{"formula": "halite-type Ga0.75Sc0.25N with lutetium replacing 16.7% of the host cations", "case": "unstressed, disorder represented by a single Ga28Sc12Lu8N48 quasirandom cell", "xc": "r²SCAN+rVV10", "N effective coordination number": 5.7, "average bond length of N [angstrom]": 2.177}
{"formula": "layered hexagonal (held flat) Al0.67Sc0.33N with Ga on 8.33% of the cation sites", "case": "stress-free, one quasi-random Al28Sc16Ga4N48 cell", "xc": "r²SCAN+rVV10", "N effective coordination number": 4.5, "average bond length of N [angstrom]": 2.017}
{"formula": "gadolinium-doped wurtzite Al0.75Sc0.25N (16.7% of cation sites)", "case": "unstressed, disorder represented by a single Al28Sc12Gd8N48 quasirandom cell", "xc": "r²SCAN+rVV10", "N effective coordination number": 3.5, "average bond length of N [angstrom]": 1.972}
{"formula": "Zr-doped wurtzite Al0.75Sc0.25N with Zr on 6.25% of cation sites and charge-compensating vacancies on 2.08% of cation sites", "case": "(0001) film, equibiaxial strain -2%, one SQS realization, cell contents Al32Sc12Zr3N48", "xc": "r²SCAN+rVV10", "N effective coordination number": 3.7, "average bond length of N [angstrom]": 1.927}
{"formula": "wurtzite Al0.75Sc0.25N with Hf on 6.25% of the cation sites and compensating vacancies on 2.08% of the cation sites", "case": "stress-free, one quasi-random Al32Sc12Hf3N48 cell", "xc": "r²SCAN+rVV10", "N effective coordination number": 3.7, "average bond length of N [angstrom]": 1.942}
{"formula": "gallium-doped wurtzite Al0.67Sc0.33N (8.33% of cation sites)", "case": "(0001) film, equibiaxial strain +1%, one SQS realization, cell contents Al28Sc16Ga4N48", "xc": "r²SCAN+rVV10", "N effective coordination number": 3.8, "average bond length of N [angstrom]": 1.958}
{"formula": "halite-type Ga0.75Sc0.25N with lutetium replacing 4.17% of the host cations", "case": "unstressed, disorder represented by a single Ga34Sc12Lu2N48 quasirandom cell", "xc": "r²SCAN+rVV10", "N effective coordination number": 5.9, "average bond length of N [angstrom]": 2.151}
{"formula": "AlN in the flat-layer P6_3/mmc-type hexagonal structure (planarity imposed), with Ca on 8.33% and Hf on 8.33% of cation sites", "case": "unstressed, disorder represented by a single Al40Ca4Hf4N48 quasirandom cell", "xc": "r²SCAN+rVV10", "N effective coordination number": 4.3, "average bond length of N [angstrom]": 1.980}
{"formula": "layered hexagonal Ga0.75Sc0.25N doped with 8.33 cat% Al, held flat", "case": "unstressed, disorder represented by a single Ga32Sc12Al4N48 quasirandom cell", "xc": "r²SCAN+rVV10", "N effective coordination number": 4.1, "average bond length of N [angstrom]": 2.014}
{"formula": "P21/c Hf0.5Zr0.5O2 with N substituting on 3.12% of anion sites, charge-balanced by O vacancies at 1.56% site concentration", "case": "epitaxial constraint: polar phase (001), biaxial strain +2%, orientation of lowest energy for this phase, 1 SQS, Hf16Zr16O61N2", "xc": "r²SCAN+rVV10", "N effective coordination number": 3.8, "average bond length of N [angstrom]": 2.134}
{"formula": "sphalerite-structure AlN:(Ca,Ti) with 12.5 at.% Ca and 12.5 at.% Ti relative to all cations", "case": "unstressed, disorder represented by a single Al36Ca6Ti6N48 quasirandom cell", "xc": "r²SCAN+rVV10", "N effective coordination number": 3.6, "average bond length of N [angstrom]": 1.915}
{"formula": "wurtzite AlN with Mg on 16.7% of the cation sites and Hf on 16.7% of the cation sites", "case": "(0001) film at 0% biaxial strain, one quasi-random Al32Mg8Hf8N48 cell", "xc": "r²SCAN+rVV10", "N effective coordination number": 3.8, "average bond length of N [angstrom]": 1.940}